Computed values

RPBE//r2SCAN+rVV10 gives the etch step (*O)2Si(OH)2 + HF(g) + H2O(g) → (*O)2SiF(OH) + H2O(g) + H2O(g) (HF replacing OH, with H2O as the proton's relay) on OH-terminated α-quartz SiO2(0001) (9.7 geminal silanols/nm²) (cell area 1.44 nm²) (remark: r2SCAN+rVV10 missed its lab check on barriers) an activation barrier (from the adsorbed state) of 1.14 eV, a transition-state energy (relative to the separated reactants) of 0.56 eV, a reverse barrier (from the adsorbed products) of 1.16 eV and an overall barrier (largest rise from any state to a later one, desorption included) of 1.14 eV.

RPBE//r2SCAN+rVV10 predicts that the reaction Cl* + H* → HCl(g) (recombinative desorption) at two top atoms that surface each other across a trough (Si-Cl and Si-H) on otherwise H-covered Si(110) (1.25 nm² cell) (remark: r2SCAN+rVV10 missed its lab check on barriers) has an activation barrier of 2.71 eV, a reverse barrier (from the adsorbed products) of 0.10 eV and an overall barrier (largest rise from any state to a later one, desorption included) of 2.71 eV.